We ran r²SCAN on an O atom (of a hydroxyl; neighbours Zn at 1.96 Å (which has 3 O), Zn at 2.16 Å (5 O), In at 2.22 Å (3 O); H at 0.984 Å; 0.98 Å from the defect) at interstitial H (charge -1; as a hydroxyl; nearest metals Zn at 2.3 Å, Zn at 2.6 Å, In at 2.9 Å, In at 3.0 Å and In at 3.3 Å) in amorphous InGaZnO4 of low density (5.24 g/cm³) (remark: not checked against measurements; a learned potential made the glass; metals trap two of the electrons, and in HSE06 such forms are almost never as stable as charge +1; without the cell's charged background, about 0.2 eV higher per unit of positive charge; with the core hole its sign may differ) and found that its initial-state contribution to the O 1s binding energy shift from the average over O atoms in the defect-free film is 1.12 eV and its change in the atom's initial-state O 1s binding energy on introducing the defect is 0.19 eV.